- Bi single atom on pristine 1H-phase WSe2 monolayer, free-standing: HSE06+rVV10 on r2SCAN+rVV10 geometries (remark: the same calculation in r2SCAN+rVV10 missed its lab check) binding energy (at its deepest site, against the free atom, positive if bound) 0.34 eV, energy relative to the free atom (at the transition state for passing through) 5.90 eV
- single Zr atom on freestanding pristine monolayer 1T-PtS2: RPBE on r2SCAN+rVV10 geometries (remark: the same calculation in r2SCAN+rVV10 missed its lab check) binding energy (at its deepest site, against the free atom, positive if bound) 7.15 eV, energy relative to the free atom (at the transition state for passing through) -4.36 eV
- one Ta atom on free-standing monolayer 1T-PtS2 with two S vacancies, one in each face and as close as they can be: rev-vdW-DF2 on r2SCAN+rVV10 geometries (remark: the same calculation in r2SCAN+rVV10 missed its lab check; the empty opening is metastable; a lower state that displaces an atom of the sheet isn't counted) binding energy (at its deepest site, against the free atom, positive if bound) 8.44 eV
- one In atom on a free-standing trigonal-prismatic (1H) TaS2 monolayer lacking one S atom in the upper face and the S atom directly beneath it: rev-vdW-DF2 (remark: the same calculation in r2SCAN+rVV10 missed its lab check) binding energy (at its deepest site, against the free atom, positive if bound) 2.92 eV, energy relative to the free atom (at the transition state for passing through) -0.55 eV, energy relative to bulk In (at its deepest site) -0.49 eV, energy relative to bulk In (at the transition state for passing through) 1.87 eV, energy relative to an adatom on the pristine sheet (at its deepest site) 0.27 eV, energy relative to an adatom on the pristine sheet (at the transition state for passing through) 2.63 eV
- cubic Cu in Fm-3m, #225, substitutional-interstitial Mg-H pair (Mg on the Cu site), supercell size: 108 sites: RPBE on rescaled r2SCAN geometries (remark: not checked against measurements) binding energy (of the most stable configuration found, positive if they attract) 0.006 eV
- single Ru atom on freestanding 1T-HfS2 monolayer with two S vacancies at nearest sites on opposite faces: rev-vdW-DF2 on r2SCAN+rVV10 geometries (remark: the same calculation in r2SCAN+rVV10 missed its lab check) binding energy (at its deepest site, against the free atom, positive if bound) 6.84 eV, energy relative to the free atom (at the transition state for passing through) -5.50 eV, energy relative to an adatom on the pristine sheet (at its deepest site) -1.88 eV, energy relative to an adatom on the pristine sheet (at the transition state for passing through) -0.54 eV
- cubic Al in Fm-3m, #225, substitutional-interstitial Ru-H pair (Ru on the Al site), 108-site supercell, pair separation 3.34 Å, 3 common host neighbors, H coordinated by 6 Al: PBEsol on rescaled r2SCAN geometries (remark: not checked against measurements; takes r2SCAN's k-mesh correction, which is too large for this functional) binding energy (positive if they attract) -0.020 eV
- one Cr atom on free-standing monolayer 1H-MoTe2 with two Te vacancies, one in each face and as close as they can be: RPBE on r2SCAN+rVV10 geometries (remark: the same calculation in r2SCAN+rVV10 missed its lab check) binding energy (at its deepest site, against the free atom, positive if bound) 1.98 eV, energy relative to the free atom (at the transition state for passing through) -1.24 eV, energy relative to an adatom on the pristine sheet (at its deepest site) -1.32 eV, energy relative to an adatom on the pristine sheet (at the transition state for passing through) -0.59 eV
- one Y atom on free-standing pristine monolayer 1T-SnS2: rev-vdW-DF2 on r2SCAN+rVV10 geometries (remark: the same calculation in r2SCAN+rVV10 missed its lab check; may not be converged) binding energy (at its deepest site, against the free atom, positive if bound) 7.78 eV
- single Na atom on S-deficient freestanding monolayer GaS, one S atom removed from the top surface: rev-vdW-DF2 on r2SCAN+rVV10 geometries (remark: the same calculation in r2SCAN+rVV10 missed its lab check) binding energy (at its deepest site, against the free atom, positive if bound) 1.71 eV, energy relative to the free atom (at the transition state for passing through) 1.43 eV, energy relative to an adatom on the pristine sheet (at its deepest site) -0.96 eV, energy relative to an adatom on the pristine sheet (at the transition state for passing through) 2.19 eV
- isolated Au atom on suspended defect-free single-layer 2H-MoS2, strained 6% biaxially in tension: r2SCAN+rVV10 (remark: this method missed its lab check) binding energy (at its deepest site, against the free atom, positive if bound) 1.10 eV, energy relative to the free atom (at the transition state for passing through) 0.48 eV, energy relative to bulk Au (at its deepest site) 2.71 eV, energy relative to bulk Au (at the transition state for passing through) 4.30 eV
- one Nb atom on free-standing monolayer h-BN with a six-atom hole (one ring): RPBE on r2SCAN+rVV10 geometries (remark: the same calculation in r2SCAN+rVV10 missed its lab check) binding energy (at its deepest site, against the free atom, positive if bound) 6.86 eV, energy relative to an adatom on the pristine sheet (at its deepest site) -6.39 eV